Simulation summary

According to r2SCAN+rVV10//rev-vdW-DF2, the reaction Ti(N(CH3)2)3(Cp)* + H* → Ti(N(CH3)2)2(Cp)* + HN(CH3)2* on Si-terminated C54-TiSi2(111) precovered with 13.2 H per nm² (1.82 nm² cell) (remark: the same calculation in rev-vdW-DF2 missed its lab check on clean surfaces' barriers; the surface itself rearranges; the layer rearranges into a lower form than its reference; the layer has a lower arrangement that the search missed; the barrier may be too high, as the path starts above the reactants' lowest state; the layer rearranges into a higher form than its reference, and a lower one may exist; the search may have missed a lower arrangement of the layer; may include a further rebuilding of the surface; the barrier may be too low, as DFT didn't follow the whole path; a lower path may have been missed; DFT didn't follow the whole path) has a barrier height from the separately adsorbed reactants of 3.29 eV.

At the r2SCAN molecular dynamics level, the recoil ejection of HfCl3 from the surface of amorphous HfO2 with 6.7 OH per nm², then modified (added HCl: 5.0 per nm²) (kick along the outward normal to the group HfCl3 as a whole with ligands that it shared with its neighbours, which has 4 Hf-O and 1 Cl-Hf bonds to the surface and whose Hf lies 1.85 Å below the highest atom, 1.19 nm² cell at 0 K, one trajectory after a recoil of 8.154 eV) (remark: may be off, as the trajectory didn't conserve energy well; a learned potential made the glass) shows a potential energy change at 360.56 fs of 5.50 eV and a potential energy change at 455.29 fs of 5.57 eV.

At the ωB97X-D3(BJ) level, gas-phase N2H4 activation by CuI through oxidative addition to yield Cu(NH2)2I shows a Hirshfeld partial charge on the Cu atom of the first reactant of 0.36 e, a bond length r(N–N) for the reacting bond of reactant 2 of 1.42 Å, a Mayer bond index of the reacting N–N bond of the second reactant of 1.08 and a net atomic charge of the reacting N in reactant 2 by Hirshfeld partitioning of -0.23 e.

At the r2SCAN on r2SCAN+rVV10 geometries level, a surface In atom (bonded to H and 3 As; 0.1 Å below the adsorbate-free surface's top heavy atom) beside the adsorbed product of the step H2 → H* + H* (H2 dissociates at a bond to H) on pristine InAs (110) facet (coverage 0.64 per nm²) (remark: the product may have lower forms) shows a Bader effective charge of indium in the ground state of 0.86 e and a final-state partial charge on In from Bader analysis, including the charge of the core hole of 1.01 e.

According to PBEsol, cation-codoped polar orthorhombic Hf0.5Zr0.5O2 containing Ge (3.12% of cation sites) and Ti (3.12% of cation sites) (stress-free, one quasi-random Hf15Zr15GeTiO64 cell, uniform polarization reversal with oxygen crossing the cation planes, through Pbcm) (remark: the same calculation in r2SCAN+rVV10 missed its lab check; real films switch at far lower fields) has an Ec (intrinsic, max. path slope, forward) of 16.0 MV/cm and an intrinsic coercive field from the maximum slope of the switching path, backward of 15.6 MV/cm.

According to r2SCAN ΔSCF on r2SCAN+rVV10 geometries, a surface O atom (bonded to 2 Ir, and to C of the adsorbate; 0.4 Å above the adsorbate-free surface's top heavy atom) beside intact adsorbed CpH on Ir(111) slab with a p(2×2) array of O adatoms in threefold fcc positions (¼ monolayer) (coverage 0.98 per nm²) (remark: its lab check passed, but had no case like this; a bond of the surface opens) has an O 1s BE (vs. EF, one-point calibration to experiment) of 530.41 eV.

At the rev-vdW-DF2 with HSE06 band edges level, W incorporated on the Hf sublattice (W(Hf)) in hafnon (HfSiO4) (with the pure elements as reservoirs) (remark: not checked against measurements) shows a formation energy for EF in the middle of the band gap of 6.67 eV and a thermodynamically stable charge state at EF = E_VBM + Eg/2 of 1 e.

According to r2SCAN ΔSCF, an O atom (of a hydroxyl; neighbours Ga at 1.88 Å (which has 4 O), In at 2.21 Å (6 O); H at 1.000 Å; 1.0 Å from the defect) at interstitial H (charge +1; as a hydroxyl; nearest metals Ga at 2.3 Å, In at 2.6 Å, Ga at 2.8 Å, Ga at 2.8 Å and Ga at 2.9 Å) in amorphous In-Ga-Zn oxide (In:Ga:Zn = 1:2:1) (remark: a learned potential made the glass; without the cell's charged background, about 0.2 eV higher per unit of positive charge) has a ΔEB(O 1s) with respect to the pristine-film O average of 1.55 eV.